DFT results

YGaGe (yttrium gallium germanide) (space group P3m1, #156), neutral Ge vacancy (V_Ge), 24-atom cell | LDA | electronic DOS in a window of about ±0.4 eV centered on the Fermi energy 0.353 states/eV per atom
Zr₆In₂N (zirconium indium nitride) (space group Fm3̄m, #225), (111) facet, 5.1 Å film | r2SCAN (remark: doubtful) | electronic DOS in a window of about ±0.2 eV centered on the Fermi energy 1.234 states/eV per atom
Ta₂Si (tantalum silicide) (space group I4/mcm, #140) | WC | electronic DOS in a window of about ±0.4 eV centered on the Fermi energy 0.596 states/eV per atom
Y₆Ga₆Se₂S (space group C2/m, #12) | PET-MAD-S 1.6 (machine-learned potential) | V/N 22.0 Å³/atom
wurtzite ZnS (space group P6₃mc, #186) | HSE06 | theoretical largest energy gap near the Fermi level 3.443 eV | theoretical energy gap between occupied and unoccupied states 3.443 eV; vs lab value: band gap 3.91 eV (2H, 2 K, gap at Gamma)
KLi₂SbSe₄ (space group I4̄2m, #121), Bi dopant on a Se site (Bi_Se), 1 in 16 | r2SCAN (remark: doubtful) | net spin magnetisation per cell 0.333 Bohr magnetons | max. atomic spin moment m_s 0.104 Bohr magnetons
IrAsTe (space group Pmn2₁, #31), neutral Ir-on-Te antisite (Ir_Te), 24-atom cell, from the pure elements | PBEsol | defect formation energy 3.12 eV
intermetallic Fe₂Mo (space group P6₃/mmc, #194) | vdW-DF2 | theoretical band gap 0.00 eV
LiH₃N₃C₃O₃Cl (space group R3m, #160), neutral O vacancy (V_O), 28-atom cell | HSE06 | average nearest-neighbor outward relaxation at the defect site -0.178 Å | maximum displacement of a host atom from its unrelaxed position 0.179 Å
NbWSi₃C₅ (space group P3m1, #156), neutral Nb vacancy (V_Nb), 40-atom cell, from the pure elements | PBEsol | defect formation energy 3.82 eV
chalcopyrite CdSnAs₂, Li dopant on a Cd site (Li_Cd), 1 in 8 | r2SCAN | avg. dopant–NN distance (4 neighbors) 2.526 Å
CdSnSe₂ (cadmium tin selenide) (space group P1̄, #2), neutral Cd vacancy (V_Cd) (site 1 of 2), 24-atom cell, from the pure elements | r2SCAN+D3(BJ) | defect formation energy 1.05 eV
ScTiCu4Al2 (space group Fddd), neutral Sc-on-Al antisite, 32-atom cell | r2SCAN | electronic DOS in a window of about ±0.4 eV centered on the Fermi energy 0.378 states/eV per atom
Rb3PtO4 (space group I4/mmm), neutral Rb interstitial, 32-atom cell | r2SCAN | electronic DOS in a window of about ±0.4 eV centered on the Fermi energy 0.913 states/eV per atom
TaNbAu (space group Ima2) | MACE-MPA-0 (machine-learned potential) | max. Γ phonon freq. (computed cell) 186.7 cm^-1 | mixing energy relative to Nb₂Au and Ta₂Au in the I4/mcm structure -1.055 meV atom⁻¹
CaYPd6 (space group P-6m2), neutral Y interstitial, 24-atom cell, from the pure elements | PBEsol (remark: doubtful: the cell, or its vacuum, may be too small for this result) | defect formation energy 1.86 eV
AsP3, Pb substituting for As in a sheet, 1 in 12 | TASK (remark: doubtful) | EA 5.08 eV
intermetallic Nb₈Fe (space group Fmmm, #69), (001) facet, 6.8 Å film | PBEsol+SOC | γ_surf 2.53 J/m^2
SrO₃ (strontium oxide) (space group Aea2, #41), (100) facet, 17.6 Å film | HSE06 | ionization potential (IP) 5.16 eV
intermetallic MgLa₄Zn (space group P4/mmm, #123), neutral Mg vacancy (V_Mg), 24-atom cell | LDA | electronic DOS in a window of about ±0.4 eV centered on the Fermi energy 1.266 states/eV per atom
Hf₅TaW₂C₈ (hafnium tantalum tungsten carbide) (space group P2/m, #10) | HISS+SOC | theoretical band gap 0.00 eV
La₂Ir₂Pt₂P₃ (lanthanum iridium platinum phosphide) (space group I4̄m2, #119) | PET-MAD-S 1.6 (machine-learned potential) | formation energy per atom -1.20 eV atom⁻¹
AuAg5Zn6 (space group Cmmm) | HSEsol | electronic DOS in a window of about ±0.4 eV centered on the Fermi energy 0.211 states/eV per atom
intermetallic RuCo₃Ni₃ (space group R3m, #160), (112̄0) facet, 3.8 Å film | r2SCAN (remark: doubtful) | electron work function 4.21 eV